Computed values

Within rev-vdW-DF2, the reaction MoH(EtCp)2* → Mo(EtCp)2* + H* on Mo(110) (remark: this method missed its lab check) is found to have a barrier height from the adsorbed reactant to the transition state of 0.12 eV.

Within optB88-vdW//rev-vdW-DF2, splitting of CH3CH* into co-products CH3* and CH* on the (10-11) face of ruthenium (remark: the same calculation in rev-vdW-DF2 missed its lab check) is found to have a barrier height from the adsorbed reactant to the transition state of 0.92 eV.

Within RPBE//rev-vdW-DF2, the reaction CCHCHCHCCHCHC* → CCHCHCHC* + CHCHC* on Rh(111) is found to have a barrier height from the adsorbed reactant to the transition state of 1.23 eV.

Within rev-vdW-DF2, the reaction SiClCH2CHCH2* → SiCH2CHCH2* + Cl* on Ni/Si-terminated NiSi(111) (remark: this method missed its lab check; the surface itself rearranges) is found to have a barrier height from the adsorbed reactant to the transition state of 0.27 eV.

Within r2SCAN+rVV10//rev-vdW-DF2, the bond scission of adsorbed CH3O that gives HCHO* and H* on iridium (111) (remark: the same calculation in rev-vdW-DF2 missed its lab check) is found to have a barrier height from the adsorbed reactant to the transition state of 0.30 eV.

breakdown of Al(C2H5)Cl already adsorbed on Al-terminated θ-CuAl2(001) into co-products AlCl* and C2H5* was studied in optB88-vdW//rev-vdW-DF2 (remark: the same calculation in rev-vdW-DF2 missed its lab check), where its barrier height from the adsorbed reactant to the transition state equals 0.56 eV.

Within optB88-vdW//rev-vdW-DF2, Pt(CH3)(a) → Pt(a) + CH3(a) on the Si-terminated PtSi(011) slab (bulk axes b < a < c) (remark: the same calculation in rev-vdW-DF2 missed its lab check; the barrier may be too low, as DFT didn't follow the whole path; an earlier saddle may be higher) is found to have a barrier height from the adsorbed reactant to the transition state of 0.32 eV.

Within r2SCAN+rVV10//rev-vdW-DF2, the surface reaction AlH(CH3)2F* → AlH(CH3)2* + F* on the Al-terminated γ-TiAl(110) surface (remark: the same calculation in rev-vdW-DF2 missed its lab check; the slab's lower magnetic state isn't used) is found to have a barrier height from the adsorbed reactant to the transition state of 0.47 eV.

Within rev-vdW-DF2, the loss of one H atom from adsorbed N(CH3)2 to the N/Ti-terminated TiN(100) surface, leaving CH3NCH2* and H* (remark: this method missed its lab check; the saddle has no imaginary mode on a rigid slab; the top lies below the separated reactants or products) is found to have a barrier height from the adsorbed reactant to the transition state of 0.98 eV.

H atom transfer from adsorbed NH3 to the Si-terminated C54-TiSi2(111) surface, leaving NH2* was studied in RPBE//rev-vdW-DF2, where its barrier height from the adsorbed reactant to the transition state equals 1.02 eV and its E_TS − E(gas-phase reactant) equals 0.79 eV.

Br ligand detachment on Al-terminated Al3Ta(110) (Al(CH3CH(CH2)CH3)Br → Al(CH3CH(CH2)CH3) + Br, all species adsorbed) was studied in optB88-vdW//rev-vdW-DF2 (remark: the same calculation in rev-vdW-DF2 missed its lab check; the top lies below the separated reactants or products), where its barrier height from the adsorbed reactant to the transition state equals 0.37 eV.